Calculations on barium tritelluride (BaTe3) (space group P-42_1m, tetragonal) (uniaxial ε_[100] = +2.4%, ε⊥ = 0) with PBEsol (remark: doubtful) yield a minimum distance from Te to its nearest neighbors of 3.000 Å and a longest Te–X distance (X = first-shell neighbor) of 3.076 Å.

With r²SCAN, we obtain for Cd2 Pb1 Sn1 Te8 Zn4 (space group Pm, monoclinic) a minimum distance from Te to its nearest neighbors of 2.632 Å and a longest Te–X distance (X = first-shell neighbor) of 3.015 Å.

Calculations on ordered Sn0.5Ge0.5Se0.25S0.5Te0.25 (space group Pm, monoclinic) with rev-vdW-DF2 yield a minimum distance from Te to its nearest neighbors of 2.889 Å and a longest Te–X distance (X = first-shell neighbor) of 2.921 Å.

With PBE+D3(BJ), we obtain for Sb8Te3Se9 (space group Pm) a minimum distance from Te to its nearest neighbors of 2.940 Å and a longest Te–X distance (X = first-shell neighbor) of 2.959 Å.

With PBE+D3(BJ), we obtain for ordered GaTe0.375Se0.375S0.25 (space group Cm, monoclinic) a minimum distance from Te to its nearest neighbors of 2.632 Å and a longest Te–X distance (X = first-shell neighbor) of 2.663 Å.

With LDA, we obtain for ordered Sb2Se0.5Te2.5 (space group C2/m, monoclinic) a minimum distance from Te to its nearest neighbors of 2.974 Å and a longest Te–X distance (X = first-shell neighbor) of 3.098 Å.

Calculations on ordered Sn0.5Ge0.5Te (space group Cm, monoclinic) (-1% (100) biaxial strain) with LDA (remark: doubtful) yield a minimum distance from Te to its nearest neighbors of 2.828 Å.

Calculations on ordered CdS0.25Se0.5Te0.25 (space group Pm, monoclinic) with PBE yield a minimum distance from Te to its nearest neighbors of 2.802 Å and a longest Te–X distance (X = first-shell neighbor) of 2.845 Å.

With PBEsol, we obtain for ordered PbSn2Se1.5Te1.5 (space group P2/m, monoclinic) a minimum distance from Te to its nearest neighbors of 3.099 Å and a longest Te–X distance (X = first-shell neighbor) of 3.180 Å.